Calculated properties

Task: estimate the GGA-PBEsol result for BaZnIn4 [Cmcm] (remark: doubtful).
Answer: near-Fermi-level density of states (DOS, window half-width ≈ 0.4 eV) 0.366 states/eV per atom

Q: What does GGA-PBEsol give for tetragonal PtBaSi₃ [I4mm]?
A: The near-Fermi-level density of states (DOS, window half-width ≈ 0.4 eV) is 0.318 states/eV per atom.

Task: estimate the GGA-PBEsol result for Al_Ta in AlB2-type TaB₂ (Al doping level: 5.56%).
Answer: near-Fermi-level density of states (DOS, window half-width ≈ 0.4 eV) 0.313 states/eV per atom

Task: estimate the HSE12s result for In_Ag in orthorhombic Cu₄AgTi₃ [Pmm2] (1 out of 4).
Answer: near-Fermi-level density of states (DOS, window half-width ≈ 0.4 eV) 0.570 states/eV per atom

Q: What does mBEEF give for a neutral Nb vacancy in 2H-NbTe2 [P63/mmc] (24-atom cell)?
A: The near-Fermi-level density of states (DOS, window half-width ≈ 0.4 eV) is 0.582 states/eV per atom.

Task: estimate the HSE06 result for a neutral Mg vacancy in Mg3Y3PtCuZn [P3] (27-atom cell).
Answer: near-Fermi-level density of states (DOS, window half-width ≈ 0.4 eV) 0.654 states/eV per atom

Task: estimate the GGA-PBEsol result for a neutral C interstitial in CaRu2P2 [I4/mmm] (25-atom cell).
Answer: near-Fermi-level density of states (DOS, window half-width ≈ 0.4 eV) 0.349 states/eV per atom

Task: estimate the SOGGA11 result for monoclinic CuAgCo [P2/m].
Answer: near-Fermi-level density of states (DOS, window half-width ≈ 0.4 eV) 0.908 states/eV per atom, near-EF spin polarization -61.33 % and largest local magnetic moment (spin contribution) 1.678 μ_B

Task: estimate the GGA-PBEsol result for neutral V_Sc (site 2 of 2) in monoclinic Sc₆Sb₃AsSe₂ [C2/m] (cell size N_atoms = 36).
Answer: near-Fermi-level density of states (DOS, window half-width ≈ 0.4 eV) 0.325 states/eV per atom

Task: estimate the TM result for neutral V_O in hexagonal InY₃O [P6₃/mmc] (cell size N_atoms = 30).
Answer: near-Fermi-level density of states (DOS, window half-width ≈ 0.4 eV) 0.890 states/eV per atom

Q: What does r²SCAN give for neutral Ga_Pt (4-fold site) in tetragonal Ga₄CuPt₃Ca₂ [P4̄m2] (cell size N_atoms = 30)?
A: The near-Fermi-level density of states (DOS, window half-width ≈ 0.4 eV) is 0.428 states/eV per atom.

Task: estimate the LAK result for monoclinic Pd₆Pt₂AsP [Cm].
Answer: near-Fermi-level density of states (DOS, window half-width ≈ 0.4 eV) 0.441 states/eV per atom